C₁₆H₂₂S₈ (space group P1̄); r2SCAN+D3(BJ); mean atomic volume: 12 Å³ per atom
VSnS₃Se (space group Pm); r2SCAN; near-Fermi-level density of states (DOS, window half-width ≈ 0.2 eV): 0.353 states/eV per atom; spin polarisation near the Fermi level: 73.47 %; largest atomic spin magnetic moment: 1.222 μ_B